First-principles data

| Compound | Symmetry | Method | Calculated energy band gap [eV] |
|---|---|---|---|
| Cd3 Na2 Se4 | P$\bar{4}$3m | HSE06@PBE | 1.75 |